Calculated properties

compound	functional	remark	result
Pmmn CuTe(001) on Fm-3m MgSe(100)	r2SCAN+rVV10	this method failed a lab check: work of separation	work per unit area to separate the interface into two free surfaces 0.276 J m-2
Rh(111) on BaCO3(100)	r2SCAN+rVV10	this method failed a lab check: work of separation	work per unit area to separate the interface into two free surfaces 0.877 J m-2
NiAl(110) bonded to Ca-terminated CaTiO3(010)	r2SCAN+rVV10	this method failed a lab check: a work of adhesion's change between two substrates	reversible work per unit area to separate the interface into two free surfaces 1.14 J m-2; work of adhesion (capped at twice the metal surface energy) 1.14 J m-2; Young's contact angle 116 deg
ScAs(100) on Cu(100), coincidence cell 2	r2SCAN+rVV10	-	work per unit area to separate the interface into two free surfaces 1.93 J m-2; smallest cross-interface atomic separation 2.35 Å; Φ(ScAs) − Φ(Cu) -0.284 eV